DFT results

1. RhPdIn2 (Fm-3m): r2SCAN meta-GGA cell volume per atom 16.9 Å3/atom